Calculated properties

* InSbS4 (space group Cmmm): GGA-PBE softest optical mode frequency at q = 0 (negative if unstable) -92.69 cm^-1